Calculated properties

potassium thallium indium chloride (K3TlIn2Cl6) in C2/m, No. 12 | r2SCAN+rVV10 | electron effective mass for density of states calculations: 0.50 m₀ | electron effective density of states (Nc) at room temperature: 8.9e+18 cm^-3 | gap to the next-higher conduction band: 0.23 eV | effective mass (holes): 12 m₀ | valence band DOS mass: 17 m₀ | NV (300 K): 1.7e+21 cm^-3
strontium oxide (Sr5O4) in I4/m, No. 87 | r2SCAN | mean atomic volume: 20 Å³/atom
rubidium thulium yttrium telluride (Rb2TmYTe4) in P2/m, No. 10 | r2SCAN+rVV10 | Tm–Te nearest-neighbor distance: 3.06 Å | Y–Te nearest-neighbor distance: 3.09 Å | Rb–Te nearest-neighbor distance: 3.59 Å
Ca6N3H2I in P-3m1 | HSE06 | calculated minimum vertical gap between the valence and conduction bands: 3.11 eV | calculated band gap with SOC: 2.45 eV | calculated minimum direct band gap with spin-orbit coupling: 3.11 eV